Q: What does PBEsol give for HfZr3S8 (C2/m)?
A: The average of the 4 shortest interatomic distances from the S site is 2.683 Å.

Task: estimate the r2SCAN result for MgZnS2 (Cm).
Answer: average of the 4 shortest interatomic distances from the S site 2.393 Å